{"formula": "pyrite-type OsS2", "sg": "Pa-3", "xc": "r2SCAN with spin–orbit coupling", "remark": "The undoped crystal's own electrons and holes change the coefficient by 10 μV/K or more up to 10²⁰ per cm³ at 300 K, up to 10²¹ at 600 K and up to 10²¹ at 900 K, and the second set's often at heavier doping and lower temperature too. Those values, of which some even have their sign reversed, hang on the gap, and on giving electrons and holes the same relaxation time. r2SCAN usually makes a gap too narrow. HSE06 gives these bands a gap of 0.67 eV", "intrinsic σ/τ at 300 K [×10¹⁸ per Ω m s]": 0.66, "intrinsic σ/τ at 600 K [×10¹⁸ per Ω m s]": 3.2, "intrinsic σ/τ at 900 K [×10¹⁸ per Ω m s]": 6.8}
{"formula": "Ba2CaS4Sn", "sg": "P2/m", "xc": "r2SCAN with spin–orbit coupling", "intrinsic σ/τ at 900 K [×10¹⁸ per Ω m s]": 0.00033}
{"formula": "perovskite CaO3Pb", "xc": "r2SCAN with spin–orbit coupling", "remark": "The undoped crystal's own electrons and holes change the coefficient by 10 μV/K or more up to 10¹⁸ per cm³ at 900 K, and the second set's often at heavier doping and lower temperature too. Those values hang on the gap, and on giving electrons and holes the same relaxation time. r2SCAN usually makes a gap too narrow. HSE06 gives these bands a gap of 1.70 eV", "intrinsic σ/τ at 900 K [×10¹⁸ per Ω m s]": 0.0059}
{"formula": "Ag2CuTaTe4", "sg": "P-42m", "xc": "HSE06 with spin–orbit coupling", "ratio of a-axis electrical conductivity to relaxation time at 900 K without doping [×10¹⁸ per Ω m s]": 0.00036, "σ_c/τ (undoped, 900 K) [×10¹⁸ per Ω m s]": 0.00025}
{"formula": "CRe2Si2Th2", "sg": "C2/m", "xc": "r2SCAN with spin–orbit coupling", "remark": "The undoped crystal's own electrons and holes change the coefficient by 10 μV/K or more up to 10²¹ per cm³ at 300 K, up to 10²¹ at 600 K and up to 10²¹ at 900 K, and the second set's often at heavier doping and lower temperature too. Those values, of which some even have their sign reversed, hang on the overlap, and on giving electrons and holes the same relaxation time. r2SCAN can close a real gap. HSE06 gives these bands no gap", "intrinsic σ/τ at 300 K [×10¹⁸ per Ω m s]": 46, "intrinsic σ/τ at 600 K [×10¹⁸ per Ω m s]": 52, "intrinsic σ/τ at 900 K [×10¹⁸ per Ω m s]": 59}
{"formula": "AgScSrTe3", "sg": "P21/m", "xc": "r2SCAN with spin–orbit coupling", "remark": "The undoped crystal's own electrons and holes change the coefficient by 10 μV/K or more up to 10¹⁸ per cm³ at 600 K and up to 10¹⁹ at 900 K, and the second set's often at heavier doping and lower temperature too. Those values hang on the gap, and on giving electrons and holes the same relaxation time. r2SCAN usually makes a gap too narrow. HSE06 gives these bands a gap of 0.81 eV", "intrinsic σ/τ at 300 K [×10¹⁸ per Ω m s]": 0.00024, "intrinsic σ/τ at 600 K [×10¹⁸ per Ω m s]": 0.049, "intrinsic σ/τ at 900 K [×10¹⁸ per Ω m s]": 0.37}
{"formula": "Ag2Se3Sn", "sg": "Imm2", "xc": "r2SCAN with spin–orbit coupling", "remark": "The undoped crystal's own electrons and holes change the coefficient by 10 μV/K or more up to 10²⁰ per cm³ at 300 K, up to 10²⁰ at 600 K and up to 10²⁰ at 900 K, and the second set's often at heavier doping and lower temperature too. Those values, of which some even have their sign reversed, hang on the overlap, and on giving electrons and holes the same relaxation time. r2SCAN can close a real gap", "ratio of a-axis electrical conductivity to relaxation time at 300 K without doping [×10¹⁸ per Ω m s]": 5.5, "ratio of a-axis electrical conductivity to relaxation time at 600 K without doping [×10¹⁸ per Ω m s]": 11, "ratio of a-axis electrical conductivity to relaxation time at 900 K without doping [×10¹⁸ per Ω m s]": 19, "undoped electrical conductivity over relaxation time along the b axis at 300 K [×10¹⁸ per Ω m s]": 0.97, "undoped electrical conductivity over relaxation time along the b axis at 600 K [×10¹⁸ per Ω m s]": 2.1, "undoped electrical conductivity over relaxation time along the b axis at 900 K [×10¹⁸ per Ω m s]": 3.2}
{"formula": "CdCu2GeSe2Te2", "sg": "C2", "xc": "r2SCAN with spin–orbit coupling", "remark": "The undoped crystal's own electrons and holes change the coefficient by 10 μV/K or more up to 10¹⁸ per cm³ at 300 K, up to 10¹⁹ at 600 K and up to 10²⁰ at 900 K, and the second set's often at heavier doping and lower temperature too. Those values, of which some even have their sign reversed, hang on the gap, and on giving electrons and holes the same relaxation time. r2SCAN usually makes a gap too narrow. HSE06 gives these bands a gap of 0.69 eV", "electrical conductivity per relaxation time σ/τ of the undoped material in its most conductive direction at 300 K [×10¹⁸ per Ω m s]": 0.068, "electrical conductivity per relaxation time σ/τ of the undoped material in its most conductive direction at 600 K [×10¹⁸ per Ω m s]": 0.60, "electrical conductivity per relaxation time σ/τ of the undoped material in its most conductive direction at 900 K [×10¹⁸ per Ω m s]": 1.8, "relaxation-time-normalized conductivity at 300 K (undoped, second-highest principal value) [×10¹⁸ per Ω m s]": 0.058, "relaxation-time-normalized conductivity at 600 K (undoped, second-highest principal value) [×10¹⁸ per Ω m s]": 0.55, "relaxation-time-normalized conductivity at 900 K (undoped, second-highest principal value) [×10¹⁸ per Ω m s]": 1.8}